Simulation summary

Sc3Al2N5 (C2/m) by PBEsol -> mean Al–neighbor distance (6 nearest neighbors) 2.110 angstrom
YScAl2N4 (Cmmm) by PBEsol -> mean Al–neighbor distance (6 nearest neighbors) 2.217 angstrom